Computed values

boron monoselenide (BSe) (space group No. 164), ultrathin sheet, layer count 3 by HSEsol => computed band gap 3.12 eV
Co2Cs4F2SSe3 (space group No. 8) by hybrid DFT (HSE06) => density 5.549 g/cm³, mean distance to the nearest neighbour 2.674 Å, lattice constant a 24.07 Å, lattice constant b 3.777 Å, lattice constant c 6.540 Å, β of the conventional cell 105.7 °
InNiSb(110) surface (space group No. 216), 6.6 Å slab by SG4 => work function 4.41 eV
L12 Co3V, Rh replacing Co (Rh_{Co}), sublattice concentration 1/24 by DFT-PBEsol => density of states within about 0.4 eV of the Fermi level 0.995 states/eV per atom